Simulation summary

Q: What does r2SCAN meta-GGA give for EuAt2·2H2O (C2/c)?
A: The electron density of states mass is 0.14 m_e, the effective density of conduction states at 300 K is 1.3e+18 per cm³, the distance to the next conduction band of its spin is 1.23 eV, the distance to the conduction bottom of the other spin is 0.26 eV, the hole density of states mass is 41 m_e and the effective density of valence states at 300 K is 6.6e+21 per cm³.

Q: What does r2SCAN+rVV10 give for CsZnNpSe3 (Cmcm)?
A: The electron density of states mass is 0.69 m_e, the effective density of conduction states at 300 K is 1.5e+19 per cm³, the distance to the next conduction band of its spin is 0.20 eV, the distance to the conduction bottom of the other spin is 0.15 eV, the hole mass is 0.89 m_e and the hole density of states mass is 2.2 m_e.

Q: What does r2SCAN meta-GGA give for BaTaTeO6 (P-31c)?
A: The states at Fermi level with spin-orbit coupling is 0.26 per eV per atom.

Task: estimate the r2SCAN+rVV10 result for monoclinic PtAg2NaBr8 (P2/m, #10).
Answer: states at Fermi level with spin-orbit coupling 0.37 per eV per atom

Q: What does r2SCAN shifted to the HSE06 gap give for triclinic Ag3As2O8 (P1, #1)?
A: The refractive index at long wavelengths is 2.45, the electronic permittivity is 6.02, the refractive index at 589 nm is 2.91, the birefringence at long wavelengths is 0.645, the birefringence at 589 nm is 0.431 and the onset of direct absorption at 1 per μm is 1.83 eV.

Task: estimate the r2SCAN meta-GGA result for Ni5Se8 (F-43m).
Answer: shear modulus 28.0 GPa, Young's modulus 74.3 GPa, Poisson ratio 0.33, density 6.35 g/cm³, hydrostatic bulk modulus 71.8 GPa and universal anisotropy index 0.04

Q: What does r2SCAN meta-GGA give for tetragonal Zn2MgSrO4 (I-42m, #121)?
A: The formation energy is -2.20 eV per atom.

Task: estimate the r2SCAN meta-GGA result for tetragonal Rh2SrBaN2 (P-4m2, #115).
Answer: field gradient Vzz (Ba) -15.3 ×10²¹ V/m², field gradient's asymmetry (Ba) 0.00, quadrupole coupling size (Ba) 87.1 MHz, highest NQR line (Ba) 43.6 MHz, field gradient Vzz (Sr) -4.16 ×10²¹ V/m² and field gradient's asymmetry (Sr) 0.00